First-principles data

PET-OMAD-S (machine-learned potential) gives ordered Sc$_{0.5}$Al$_{0.5}$N (P4/mmm, No. 123) a V/N of 10 Å^3/atom.

DFT (PBE) gives BiAlO$_{3}$ (C2/m, No. 12) a V/N of 13 Å^3/atom.

MACE-MPA-0 (machine-learned potential) predicts that TaWTiN3 (P-62c) has a V/N of 10 Å^3/atom.

CHGNet 0.3.0 (machine-learned potential) predicts that Bi$_{3}$SbPO$_{4}$Cl (Cm, No. 8) has a V/N of 20 Å^3/atom.